Calculated properties

According to r2SCAN, PbMnO₃ [R3̄] has a net spin moment of 0.0 μ_B/atom. According to the study of adsorption in HSE06+D4 (starting from r²SCAN's structures), Al₁₆GeSb₁₅ (110) [I4̄3m] (remark: on one of two sides that nearly tie) has an energy change on chlorine adsorption using the HSE06 hybrid functional with Grimme's D4 dispersion of -1.56 eV. At the r²SCAN+U level, La₁₀Zn₆O₂₁ [Fmm2] shows a compression modulus of 126 GPa. At the r2SCAN level, Ca₁₂TcIr₁₁ [P3̄1m] (remark: the magnetic order is undecided) shows a net spin moment of 0.0 μ_B/atom. At the r2SCAN level, V₂Ge₂C [P6₃/mmc] shows a surface energy weighted by Wulff facet area fractions of 1.36 J m⁻², a surface area fraction of the dominant form on the equilibrium crystal shape of 57 %, an equilibrium crystal shape (ECS) flatness of 1.01, an elongation of the equilibrium crystal shape of 1, a Wulff shape sphericity Ψ of 0.88 and a formation energy at a particle size of 5 nm of -0.203 eV/atom. At the r2SCAN level, Pt₃InSn₅ (010) [Imm2] shows a workfunction of 4.6 eV. According to r2SCAN, Ti₂MoB₆ [P6/mmm] has a mean atomic volume of 9 Å³ per atom. At the r2SCAN level, Si(CN₂)₂ [P4̄n2] shows a mean atomic volume of 19 Å³ per atom. At the r2SCAN level, Ag2In8As7Te3 [Cm] shows a computed band-gap energy of 0.0 eV. According to r2SCAN, skutterudite-type NiP₃ has a shear modulus of 85 GPa and a Young modulus of 208 GPa. At the PBEsol level, SnGeO₃ [R3̄] shows a shear modulus of 26 GPa and a Young modulus of 64 GPa. At the r2SCAN level, Ag₉Cu₃V₄O₁₆ [P1] shows a density of 6.15 g cm⁻³, an energy above the lowest-energy combination of other phases of 30 meV per atom and a cohesive energy Ec of 4.48 eV/atom.